Computed values

According to DFT (PBEsol), As4GeK2Na2Si (space group #5) (remark: doubtful: it includes the strain energy of another functional's geometry) has an enthalpy of mixing ΔH_mix from the Ima2 end members KNaGeAs2 and KNaSiAs2 of 0.829 meV atom⁻¹.